Computed values

Within r2SCAN+rVV10, wurtzite AlN co-doped with Ca (8.33% of cation sites) and Si (8.33% of cation sites) ((0001) film at +2% biaxial strain, one quasi-random Al40Ca4Si4N48 cell) (remark: this method missed its lab check) is found to have an optical permittivity perpendicular to c of 4.41 and an optical permittivity along c of 4.54. Within DFT (LDA), wurtzite Al0.75Sc0.25N with Hf on 12.5% of the cation sites and compensating vacancies on 4.17% of the cation sites (stress-free, one quasi-random Al28Sc12Hf6N48 cell) (remark: the same calculation in r2SCAN+rVV10 missed its lab check) is found to have an optical permittivity perpendicular to c of 5.64 and an optical permittivity along c of 6.04. B-substituted wurtzite AlN (4.17% cation-site substitution) ((0001) film at +1% biaxial strain, one quasi-random Al46B2N48 cell) was studied in DFT (LDA) (remark: the same calculation in r2SCAN+rVV10 missed its lab check), where its optical permittivity perpendicular to c equals 4.52 and its optical permittivity along c equals 4.71. wurtzite AlN with Ca on 4.17% of the cation sites and Si on 4.17% of the cation sites (stress-free, one quasi-random Al44Ca2Si2N48 cell) was studied in r2SCAN+rVV10 (remark: this method missed its lab check), where its optical permittivity perpendicular to c equals 4.27 and its optical permittivity along c equals 4.44. B-substituted wurtzite Al0.67Sc0.33N (8.33% cation-site substitution) ((0001) film at +2% biaxial strain, one quasi-random Al28Sc16B4N48 cell) was studied in DFT (LDA) (remark: the same calculation in r2SCAN+rVV10 missed its lab check), where its optical permittivity perpendicular to c equals 5.60 and its optical permittivity along c equals 6.00. wurtzite AlN co-doped with Ca (4.17% of cation sites) and Ge (4.17% of cation sites) (stress-free, one quasi-random Al44Ca2Ge2N48 cell) was studied in DFT (LDA) (remark: the same calculation in r2SCAN+rVV10 missed its lab check), where its optical permittivity perpendicular to c equals 4.59 and its optical permittivity along c equals 4.78. Within DFT (r2SCAN), wurtzite GaN with Y on 25% of the cation sites (stress-free, one quasi-random Ga36Y12N48 cell) (remark: the same calculation in r2SCAN+rVV10 missed its lab check) is found to have an optical permittivity perpendicular to c of 5.88 and an optical permittivity along c of 5.93. Within r2SCAN+rVV10, wurtzite AlN co-doped with Ga (8.33% of cation sites) and Lu (8.33% of cation sites) (stress-free, one quasi-random Al40Ga4Lu4N48 cell) (remark: this method missed its lab check) is found to have an optical permittivity perpendicular to c of 4.53 and an optical permittivity along c of 4.69. Within DFT (r2SCAN), wurtzite AlN with Sc on 25% of the cation sites ((0001) film at +3% biaxial strain, one quasi-random Al36Sc12N48 cell) (remark: the same calculation in r2SCAN+rVV10 missed its lab check) is found to have an optical permittivity perpendicular to c of 4.84 and an optical permittivity along c of 5.10. Within DFT-PBEsol, wurtzite AlN with 2.08% Hf on the cation sublattice and 2.08% C on the anion sublattice (stress-free, one quasi-random Al47HfCN47 cell) (remark: the same calculation in r2SCAN+rVV10 missed its lab check) is found to have an optical permittivity perpendicular to c of 4.67 and an optical permittivity along c of 4.95. Be-substituted wurtzite ZnO (16.7% cation-site substitution) (stress-free, one quasi-random Zn40Be8O48 cell) was studied in DFT-PBEsol (remark: the same calculation in r2SCAN+rVV10 missed its lab check), where its optical permittivity perpendicular to c equals 4.53 and its optical permittivity along c equals 4.63. Gd-substituted wurtzite GaN (8.33% cation-site substitution) ((0001) film at 0% biaxial strain, one quasi-random Ga44Gd4N48 cell) was studied in DFT (LDA) (remark: the same calculation in r2SCAN+rVV10 missed its lab check), where its optical permittivity perpendicular to c equals 5.97 and its optical permittivity along c equals 6.12.